According to HSE06, ZrPtGe in F-43m has a computed VBM–CBM gap of 1.6 eV.